formula, system, functional, remark, EA [eV]
nickel hexathiohypodiphosphate, atomically thin sheet, PBE+U, not the ground state, 4.7
moly disulfide, atomically thin sheet, LDA, -, 4.3
Sn2CO2, "sheet, +6% biaxial strain in its plane", r2SCAN, -, 5.9
hafnium(IV) sulfide, "atomically thin sheet, +3% equibiaxial in-plane strain", r2SCAN, -, 4.9
Mo2S3Se, "sheet, +2.4% biaxial strain in its plane", MS2, doubtful, 5.0
Sb2SeTe2, "sheet, +1% uniaxial strain along a shortest lattice vector", PBE, -, 4.5
diantimony trisulfide, atomically thin sheet, PBEsol, -, 4.3
Sn2SeTe3, sheet, r2SCAN, doubtful, 4.6
Sn2SO, "atomically thin sheet, +1% equibiaxial in-plane strain", HSE06@PBE, doubtful, 3.4
CrOF, atomically thin sheet, PBEsol, -, 5.2
Ge2SSe, atomically thin sheet, rev-vdW-DF2, -, 3.5
boron antimonide, atomically thin sheet, r2SCAN, -, 4.2
indium(II) selenide, "atomically thin sheet, -0.75% equibiaxial in-plane strain", LDA, -, 4.8
BiInSb4Te9, "atomically thin sheet, -1.6% equibiaxial in-plane strain", PBE, doubtful, 4.3
tungsten molybdenum sulfide WMoS4, "atomically thin sheet, in-plane uniaxial ε = +3%, ⊥ shortest lattice translation", vdW-DF, -, 4.5
lithium scandium chloride LiScCl4, atomically thin sheet, HSE06, -, 4.2
tungsten molybdenum telluride WMoTe4, atomically thin sheet, PBE, -, 3.6
Sn2S3Se, atomically thin sheet, PBEsol, doubtful, 5.2
WSeTe, atomically thin sheet, PBEsol, -, 3.4
aluminium trichloride, "atomically thin sheet, +2% equibiaxial in-plane strain", PBEsol, -, 2.4
zirconium chloronitride, "atomically thin sheet, in-plane uniaxial ε = -0.75%, ⊥ shortest lattice translation", r2SCAN, -, 4.7
BiSbS3, sheet, LDA, -, 5.3
GeBiSbTe4, sheet, LDA, doubtful, 5.2
Sn2SSe, sheet, PBE, doubtful, 3.4